Calculated properties

## Sc4CO (space group Imma, #74), (100) face
r2SCAN meta-GGA results
surface energy γ: 1.59 J/m²

## YCu2Te3 (space group C2/m)
r2SCAN meta-GGA results
remark: without scattering by electrons
κ_ph,a (300 K, r2SCAN BTE): 1.19 W/m-K
κ_ph(300 K) parallel to b from the Peierls–Boltzmann equation at the r²SCAN level: 2.01 W/m-K
lattice thermal conductivity along the c axis at 300 K (BTE, r2SCAN): 0.81 W/m-K
κ_L (avg., isotopically pure, 300 K, r2SCAN-BTE): 1.36 W/m-K
highest principal lattice thermal conductivity (LTC) at 300 K from an r2SCAN phonon BTE calculation: 2.01 W/m-K

## Zr3SiO8 (space group I-42m, #121)
DFT-LDA results
high-frequency dielectric constant: 5.01
minimum optical phonon frequency at q = 0: 139 1/cm
highest zone-centre phonon wavenumber with the longitudinal-optical (LO) correction: 917 1/cm
max. principal BEC of Zr: 6.24 e
refractive index for light polarised along the slowest principal axis: 2.26

## KNaSO4 (space group P3m1, #156)
BSE on r²SCAN results
sulfur K-edge XANES linear dichroic signal: 0.60 Mb
E_CBM − E_peak for the first S K-edge XANES peak (BSE): 2.1 eV

## Lu4Ni2C5 (space group Pmm2, #25)
r²SCAN, from the Fermi surface results
average unscreened plasma frequency: 2.79 eV

## Ba5Si8O21 (space group C2/c, #15)
r2SCAN meta-GGA results
formation enthalpy: -3.19 eV per atom

## CaSb3O6 (space group R-3, #148)
r²SCAN+rVV10 results
ratio of the two largest principal plasma energies (smaller/larger): 1
solar absorption efficiency of a flat surface: 80 %
light transmittance τ_v of a layer of thickness 10 nm under daylight illumination: 81 %
Q_LSP (−ε′/ε″) at 633 nm: 0.00
optical reflectivity at a wavelength of 633 nm: 17 %
ΔR between polarizations at 633 nm: 5 points

## ordered PtSe0.25S0.75 (space group I-42m, #121)
r2SCAN meta-GGA results
formation enthalpy: -0.49 eV per atom